Calculated properties

Q: What does HSE06 give for a silicon dopant on a hafnium site paired with an aluminum dopant on a hafnium site in monoclinic HfO₂ (P2₁/c) (remark: the host may rearrange around Al_Hf–Si_Hf(+2))?
A: The total magnetic moment in charge state +2 is 3 μ_B.